Computed values

According to r2SCAN+U, rhombohedral Ni₂InTaO₆ (space group R3) has a tantalum 5d occupation number per atom of 2.3, a VBM-referenced center of mass of the occupied Ta 5d partial DOS of -4.26 eV, an oxygen 2p occupation number per atom of 5.0 and a VBM-referenced center of mass of the occupied O 2p partial DOS of -2.87 eV. At the r2SCAN meta-GGA level, monoclinic Y₃Rh₂Sn₄ (space group C2/m) shows an yttrium 4d occupation number per atom of 2.1, an EF-referenced center of mass of the occupied Y 4d partial DOS of -2.23 eV, a rhodium 4d occupation number per atom of 8.4, an EF-referenced center of mass of the occupied Rh 4d partial DOS of -2.51 eV, a tin 5s occupation number per atom of 1.3 and an EF-referenced center of mass of the occupied Sn 5s partial DOS of -7.82 eV. At the r2SCAN meta-GGA level, tetragonal LaMg₂InGe (space group I4mm) shows a lanthanum 5d occupation number per atom of 2.3, an EF-referenced center of mass of the occupied La 5d partial DOS of -1.99 eV, a lanthanum 4f occupation number per atom of 0.1, an EF-referenced center of mass of the occupied La 4f partial DOS of -1.46 eV, an indium 5s occupation number per atom of 1.3 and an EF-referenced center of mass of the occupied In 5s partial DOS of -5.95 eV. According to r2SCAN+U+rVV10, KTiCl4 (space group C2/c) has a potassium 3p occupation number per atom of 6.0, a VBM-referenced center of mass of the occupied K 3p partial DOS of -13.00 eV, a titanium 3d occupation number per atom of 2.4, a VBM-referenced center of mass of the occupied Ti 3d partial DOS of -2.61 eV, a chlorine 3p occupation number per atom of 5.5 and a VBM-referenced center of mass of the occupied Cl 3p partial DOS of -3.10 eV.